Computed values

## amorphous InGaZnO₄ (a-InGaZnO₄), O atom (neighbours Ga at 1.82 Å (which has 4 O), Ga at 1.84 Å (4 O), Zn at 2.05 Å (6 O); 2.88 Å from the defect) at an O vacancy (charge 0; the missing O was bonded to 2 Ga and 1 Zn; nearest metals Ga at 1.1 Å, Zn at 2.1 Å, Ga at 2.8 Å, Ga at 3.0 Å and Ga at 3.2 Å), broadening width 1 eV, energies corrected to reproduce the experimental peak in ZnO
LAK with a full core hole on r²SCAN geometries results
remark: not checked against measurements; a learned potential made the glass
cross section at the 1st of 4 maxima in the O K-edge NEXAFS spectrum: 0.77 Mb
peak absorption cross section at the oxygen K edge (2nd peak out of 4): 0.89 Mb
maximum cross-section of the 3rd of 4 peaks in the O K-edge absorption spectrum: 0.89 Mb
maximum cross-section of the 4th of 4 peaks in the O K-edge absorption spectrum: 0.75 Mb